Calculations on SrTaIr (space group P4/nmm, No. 129) with DFT (PBEsol) yield a density of states within about 0.4 eV of the Fermi energy of 0.764 states/eV per atom.